derived from our DFT code (r²SCAN) and from the RPA on formation and cohesion (on r²SCAN's orbitals) gives NbO-type tungsten mononitride a RPA–DFT formation energy discrepancy of 0.13 eV/atom. derived from our DFT code (r²SCAN) and from the RPA on formation and cohesion (on r²SCAN's orbitals) predicts that cubic antiperovskite AlLa3N has a RPA–DFT formation energy discrepancy of 0.11 eV/atom. derived from ABINIT (r²SCAN) and from the RPA on formation and cohesion (on r²SCAN's orbitals) gives Ni6TiSi (Fm-3m) a RPA–DFT formation energy discrepancy of 0.06 eV/atom. derived from our DFT code (r²SCAN) and from the RPA on formation and cohesion (on r²SCAN's orbitals) predicts that fluorite-type In2Pt has a RPA–DFT formation energy discrepancy of 0.07 eV/atom. derived from our DFT code (r²SCAN) and from the RPA on formation and cohesion (on r²SCAN's orbitals) predicts that IrSrAs (I41md) has a RPA–DFT formation energy discrepancy of 0.08 eV/atom. derived from our DFT code (r²SCAN) and from the RPA on formation and cohesion (on r²SCAN's orbitals) gives Pt2Ti6CN (R-3) a RPA–DFT formation energy discrepancy of 0.10 eV/atom. derived from our DFT code (r²SCAN) and from the RPA on formation and cohesion (on r²SCAN's orbitals) gives AlCoS3 (Pnma) a RPA–DFT formation energy discrepancy of 0.01 eV/atom. derived from VASP (r²SCAN) and from the RPA on formation and cohesion (on r²SCAN's orbitals) predicts that MoTiN2 (P63/mmc) has a RPA–DFT formation energy discrepancy of 0.14 eV/atom. derived from our DFT code (r²SCAN) and from the RPA on formation and cohesion (on r²SCAN's orbitals) gives TaAs (tantalum arsenide) (I41md) a RPA–DFT formation energy discrepancy of 0.00 eV/atom. derived from our DFT code (r²SCAN) and from the RPA on formation and cohesion (on r²SCAN's orbitals) predicts that ZrTe (zirconium monotelluride) (I41md) has a RPA–DFT formation energy discrepancy of 0.02 eV/atom. derived from ABINIT (r²SCAN) and from the RPA on formation and cohesion (on r²SCAN's orbitals) predicts that Ni6GeSb (Fm-3m) has a RPA–DFT formation energy discrepancy of 0.01 eV/atom. derived from VASP (r²SCAN) and from the RPA on formation and cohesion (on r²SCAN's orbitals) predicts that Os3MoTi4 (Im-3m) has a RPA–DFT formation energy discrepancy of 0.10 eV/atom.